With r2SCAN with HSE06 band edges, we obtain for an erbium dopant on a gallium site in cubic gallium arsenide (Δμi = 0 for all elements, relative to the elemental phases) (remark: the guest's 4f shell is frozen; not checked against measurements) a formation energy with Fermi level in mid gap of -0.37 eV and a most stable charge with Fermi level in mid gap of 0.00 e.